DFT results

Within rVV10, SSeSi (space group Ima2) (+2% biaxial strain in the (010) plane) (remark: doubtful: it relaxed to a cell whose proportions differ from the given one's by over 8%) is found to have an elastic strain energy of 3.301 meV/atom and an average in-plane stress (tensile positive) of 1.002 GPa.